Simulation summary

When Co3RuNb2(10-10) surface in P6_3/mmc, #194 (4.1 Å thick layer) is calculated with DFT-HSE06, the density of states within about 0.2 eV of the Fermi level is 0.457 states/eV per atom, the spin polarisation near the Fermi level is 31.08 % and the largest spin moment on one atom is 2.123 μB. When NiV(110) surface in P4/mmm, #123 (10.6 Å thick layer) is calculated with WC, the density of states within about 0.2 eV of the Fermi level is 1.198 states/eV per atom.